## AlVO3 (aluminum vanadium oxide) (P-1), (001) slab, top layer V, then 3 O, from the bulk band edges
DFT-HSE06 results
ionization potential (IP): 4.97 eV

## Y3CuO6 (yttrium copper oxide) (P-1), point defect Cl_O, site 2i at 0.15 0.29 0.39
r2SCAN with HSE06 band edges results
no. of unpaired electrons for defect charge +1: 0.00
no. of unpaired electrons for defect charge 0: 1

## sphalerite zinc selenide, point defect Ni_Zn
r2SCAN with HSE06 band edges results
remark: further charges may be stable
ZPL energy for hole capture by the -1 charge state: 1.83 eV
dFC (hole capture, initial charge state -1): 0.20 eV
mean energy of the phonons coupled to hole capture by a centre of charge -1: 21 meV
lower limit on the Huang–Rhys factor for hole capture by a center of charge -1: 9.2
crossing-point barrier for nonradiative multiphonon hole capture by the center in charge state -1: 3.37 eV
peak photon energy emitted if hole capture by the -1 charge state is radiative: 1.63 eV

## ZnC2O4 (P21/c), F on O's site, site 4e at 0.2 0.2 0.82
DFT-HSE06 results
remark: further charges may be stable
transition level ε(1+/0) measured from the VBM: 3.32 eV
transition level ε(1+/0) measured down from the CBM: 1.86 eV
transition level ε(0/1-) measured from the VBM: 4.30 eV
transition level ε(0/1-) measured down from the CBM: 0.88 eV